HSE06 predicts that ZrGeSiO<sub>6</sub> (space group P2, no. 3) has a calculated band gap of 6.33 eV.

PBEsol gives maricite NaMnPO<sub>4</sub> (-1.5% biaxial strain in the (100) plane) (remark: not the ground state; doubtful) a hole mass (harmonic mean over directions) of 4.386 m_e.

HSE06 gives SrO<sub>2</sub> (space group I4/mmm, no. 139) a calculated smallest direct gap of 4.763 eV.

vdW-DF2 gives Cd<sub>2</sub>HgTe<sub>3</sub> (space group I-4m2, no. 119) a bulk modulus of 31 GPa.

LDA gives WRuSi<sub>4</sub> (space group C2/m, no. 12) a volume of 12.9 Å³ per atom.

PET-MAD-S 1.6 (machine-learned potential) gives Sn<sub>3</sub>CSi (space group R3m, no. 160) a bulk modulus of 45 GPa.

AM05 predicts that TaAg3 (space group Pm-3m) (-3% uniaxial strain along [111]) (remark: doubtful) has an energy relative to the unstrained cell of 7.668 meV/atom.

SCAN predicts that Mo3AlC2 (space group P63/mmc) has a calculated band gap of 0.00 eV.

Measurements on unstrained LiBaF3 (Pm-3m) find a band gap of 9.8 eV. GW (G0W0@PBE) gives LiBaF3 (space group Pm-3m) (+4.5% shear strain between [110] and [001]) a calculated smallest direct gap of 9.753 eV.

PET-OMat-S+D3(BJ) (machine-learned potential) gives ordered In<sub>0.25</sub>Ga<sub>0.75</sub>Sb (space group P-4m2, no. 115) a formation energy of -0.06 eV per atom.

PBEsol gives ordered In<sub>0.5</sub>Al<sub>0.5</sub>N (space group R-3m, no. 166) (+1% biaxial strain in the (0001) plane, other dimensions held) (remark: without LO-TO splitting) a highest zone-center phonon of 590 cm⁻¹.

r2SCAN gives B<sub>2</sub>NAs (space group R3m, no. 160) (remark: doubtful: it includes the strain energy of another functional's geometry) a formation energy of 0.08 eV per atom.

PET-MAD-S 1.6 (machine-learned potential) gives BaZrIn<sub>6</sub> (space group P4/mmm, no. 123) (+2% uniaxial strain along [001]) an energy relative to the unstrained cell of 1.882 meV/atom and a uniaxial stress, positive in tension of 1.176 GPa.

Experimentally, KBr (Fm-3m) has a static permittivity of 4.88 (300 K). PBE gives rock-salt KBr (space group Fm-3m, no. 225) a static dielectric constant of 5.7.

LDA gives LiAlS<sub>2</sub> (space group R-3m, no. 166) a volume of 15.2 Å³ per atom.

r2SCAN predicts that SrPbTi<sub>2</sub>O<sub>6</sub> (space group P4/mmm, no. 123) (-1% biaxial strain in the (001) plane) has a lattice constant a of 3.886 Å, a lattice constant c of 7.915 Å, a density of 6.759 g/cm³, a mean distance to the nearest neighbour of 2.111 Å, a shortest distance from Pb to its first shell of neighbours of 2.748 Å and a longest distance from Pb to its first shell of neighbours of 2.801 Å.

In the lab, GeO2 (amorphous) shows a Poisson's ratio of 0.192. In the lab, GeO2 (rutile, P42/mnm) shows a longitudinal speed of sound of 8.56 km/s (293 K, Hill average of single-crystal elastic constants, ultrasonic pulse), a transverse speed of sound of 4.9 km/s (298 K) and a Debye temperature of 773.3 K (293 K, from elastic constants, Hill average of single-crystal elastic constants, ultrasonic pulse). PET-OMat-S+D3(BJ) (machine-learned potential) predicts that cristobalite-type GeO<sub>2</sub> (space group P4<sub>1</sub>2<sub>1</sub>2, no. 92) has an elastic constant C44 of 43.30 GPa, a Poisson's ratio (Hill average) of 0.129, a longitudinal speed of sound in a polycrystal of 3.645 km/s, a transverse speed of sound in a polycrystal of 2.380 km/s and an elastic Debye temperature of 317.8 K.

LDA gives Au3AgIn (space group P3m1) (-1% biaxial strain in the (0001) plane) a strain normal to the (0001) plane of 1.026 %.

r²SCAN+D3(BJ) predicts that ordered SbSBr<sub>0.25</sub>I<sub>0.75</sub> (space group Pm, no. 6) has a calculated smallest direct gap of 1.761 eV.

EAM (force field) gives FeCoPtNi (space group Pmm2, no. 25) (-0.8% uniaxial strain along [010]) a volume of 11.7 Å³ per atom.

PBE predicts that MoReTe4 (space group P-6m2) (at 3 GPa) (remark: doubtful) has a largest spin moment on one atom of 0.448 μB.

PBEsol predicts that WTiO<sub>4</sub> (space group Cmmm, no. 65) (at 8 GPa) has a lattice constant a of 6.564 Å, a lattice constant b of 6.779 Å, a lattice constant c of 2.807 Å, a density of 7.864 g/cm³, a mean distance to the nearest neighbour of 1.946 Å and a shortest distance from W to its first shell of neighbours of 1.935 Å.

PBEsol predicts that Nb<sub>3</sub>ZrO<sub>8</sub> (space group Cmmm, no. 65) (+1.2% biaxial strain in the (010) plane) (remark: doubtful: the average over energy may be far from the value at the Fermi level itself, and can even change the other way) has a density of states within about 0.4 eV of the Fermi level of 0.824 states/eV per atom.

PBE gives BaGaGeH (space group P3m1, no. 156) (+3% biaxial strain in the (11-20) plane) a volume of 22.7 Å³ per atom.